Computed values

Cd2PbSn5Se2Te6 [Fmmm] by optB88-vdW (remark: doubtful: it includes the strain energy of another functional's geometry) → Pb3CdSeTe3–Sn3CdSeTe3 mixing energy (Pmmm endmembers as reference) -1.302 meV/atom